At the DD-r2SCAN level, the Mg-vacancy pair (Mg_{Cu}–Vac_{Cu}) in cuprite Cu₂O (global-minimum configuration found for each charge state) (remark: not checked against measurements) shows a defect relaxation volume for q = 0 of -19.1 Å3, a lower bound over defect orientations of the formation energy change per unit tensile biaxial strain in the (001) plane, defect charge 0 of 4 meV/%, a (dE_f/dε_∥)_max over orientations, (001) biaxial strain, tension positive, q = 0 of 105 meV/%, a rate of change of the formation energy with uniaxial-stress tensile strain along [110], q = 0, lowest value over orientations of -4 meV/% and a maximum ∂E_form/∂ε over orientations, uniaxial tension along [110] with lateral relaxation, charge state 0 of 63 meV/%. At the DD-r2SCAN level, the Ti-vacancy pair (Ti_{Hf}–Vac_{O}) in hafnon (HfSiO₄) (global-minimum configuration found for each charge state) (remark: not checked against measurements) shows a defect relaxation volume for q = 0 of -9.8 Å3, a strain derivative of the formation energy in charge state 0 under tensile biaxial strain in the (001) plane of 189 meV/%, a rate of change of the formation energy with uniaxial-stress tensile strain along [100], q = 0, lowest value over orientations of 78 meV/% and a maximum ∂E_form/∂ε over orientations, uniaxial tension along [100] with lateral relaxation, charge state 0 of 101 meV/%. At the DD-r2SCAN level, the Mg-vacancy pair (Mg_{Sc}–Vac_{O}) in cubic Sc₂O₃ [Ia-3] (global-minimum configuration found for each charge state) (remark: not checked against measurements) shows a defect relaxation volume for q = 0 of -1.6 Å3. At the HSE level, the Be-vacancy pair (Be_{In}–Vac_{P}) in InP (global-minimum configuration found for each charge state) shows a relaxation volume ΔV_rel of the +2 charge state, Fermi energy at the valence band edge of 4.0 Å3, a relaxation volume (charge state +2, electron reservoir at the CBM) of 32.4 Å3, a biaxial strain coefficient of the formation energy ((001) plane, tensile strain positive) in charge state +2, Fermi energy at the valence-band maximum of -16 meV/%, a strain derivative of the defect formation energy for uniaxial stress along [110] (tensile strain positive), charge state +2, E_F at the VBM, minimum over defect orientations of -22 meV/% and a max. dE_f/dε over orientations (uniaxial stress ∥ [110], tensile ε > 0, q = +2, E_F = E_VBM) of 6 meV/%. At the r²SCAN level, the C-Mg pair (C_{N}–Mg_{B}) in c-BN (global-minimum configuration found for each charge state) (remark: not checked against measurements) shows a relaxation volume ΔV_rel of the +1 charge state, Fermi energy at the valence band edge of 11.8 Å3, a relaxation volume (charge state +1, electron reservoir at the CBM) of 12.4 Å3, a lowest (most negative or least positive) strain derivative of the formation energy among defect orientations, (001) biaxial tension, charge state +1, Fermi level at the valence band maximum of -542 meV/%, a maximum dE_f/dε over defect orientations for biaxial tensile strain in the (001) plane, q = +1, E_F at the VBM of -281 meV/%, a strain derivative of the defect formation energy for uniaxial stress along [110] (tensile strain positive), charge state +1, E_F at the VBM, minimum over defect orientations of -307 meV/% and a max. dE_f/dε over orientations (uniaxial stress ∥ [110], tensile ε > 0, q = +1, E_F = E_VBM) of -92 meV/%. At the r²SCAN level, Bᵢ diffusion in cubic Mo₃Al [Pm-3n] (at the top of the highest barrier on the 3D diffusion pathway, 3 Mo and 2 Al neighboring B) (remark: rough, from a coarse k-mesh) shows a trace of the relaxation volume tensor of 10.3 Å3. At the HSE level, Si on C's site next to interstitial C in 4H-SiC [P63mc] (in its lowest form at each charge) (remark: not checked against measurements) shows a defect relaxation volume for q = 0 of 23.2 Å3, a strain derivative of the formation energy in charge state 0 under tensile biaxial strain in the (001) plane of -833 meV/%, a rate of change of the formation energy with uniaxial-stress tensile strain along [100], q = 0, lowest value over orientations of -405 meV/% and a maximum ∂E_form/∂ε over orientations, uniaxial tension along [100] with lateral relaxation, charge state 0 of -186 meV/%. According to r²SCAN, the Hf-Hf pair (Hf_{Al}–Hf_{Al}) in AlN (global-minimum configuration found for each charge state) (remark: not checked against measurements) has a relaxation volume ΔV_rel of the -1 charge state, Fermi energy at the valence band edge of 20.3 Å3, a relaxation volume (charge state -1, electron reservoir at the CBM) of 13.6 Å3, a biaxial strain coefficient of the formation energy ((001) plane, tensile strain positive) in charge state -1, Fermi energy at the valence-band maximum of -588 meV/%, a strain derivative of the defect formation energy for uniaxial stress along [100] (tensile strain positive), charge state -1, E_F at the VBM, minimum over defect orientations of -218 meV/% and a max. dE_f/dε over orientations (uniaxial stress ∥ [100], tensile ε > 0, q = -1, E_F = E_VBM) of -193 meV/%. At the r²SCAN level, the Y-Cu pair (Y_{Hf}–Cuᵢ) in baddeleyite-type HfO₂ (global-minimum configuration found for each charge state) (remark: not checked against measurements) shows a relaxation volume ΔV_rel of the +2 charge state, Fermi energy at the valence band edge of 14.0 Å3, a relaxation volume (charge state +2, electron reservoir at the CBM) of 15.7 Å3, a biaxial strain coefficient of the formation energy ((001) plane, tensile strain positive) in charge state +2, Fermi energy at the valence-band maximum of -267 meV/% and a first derivative of the defect formation energy with respect to tensile strain, [100] uniaxial stress, q = +2, Fermi level pinned at the top of the valence band of -108 meV/%. According to DD-r2SCAN, an Ir dopant on a Ga site (Ir_{Ga}) in beta-Ga₂O₃ (global-minimum configuration found for each charge state) (remark: not checked against measurements) has a relaxation volume ΔV_rel of the +2 charge state, Fermi energy at the valence band edge of 3.2 Å3 and a relaxation volume (charge state +2, electron reservoir at the CBM) of 17.5 Å3. According to HSE, the Ta-vacancy pair (Ta_{Zr}–Vac_{O}) in monoclinic ZrO₂ (global-minimum configuration found for each charge state) (remark: not checked against measurements) has a relaxation volume ΔV_rel of the -1 charge state, Fermi energy at the valence band edge of -4.3 Å3, a relaxation volume (charge state -1, electron reservoir at the CBM) of -3.7 Å3, a biaxial strain coefficient of the formation energy ((001) plane, tensile strain positive) in charge state -1, Fermi energy at the valence-band maximum of -31 meV/% and a first derivative of the defect formation energy with respect to tensile strain, [100] uniaxial stress, q = -1, Fermi level pinned at the top of the valence band of -15 meV/%. According to HSE, Be on Al's site next to Te on As's site in zinc-blende AlAs [F-43m] (in its lowest form at each charge) (remark: not checked against measurements) has a defect relaxation volume for q = 0 of -0.9 Å3, a strain derivative of the formation energy in charge state 0 under tensile biaxial strain in the (001) plane of 4 meV/%, a rate of change of the formation energy with uniaxial-stress tensile strain along [110], q = 0, lowest value over orientations of 0 meV/% and a maximum ∂E_form/∂ε over orientations, uniaxial tension along [110] with lateral relaxation, charge state 0 of 4 meV/%.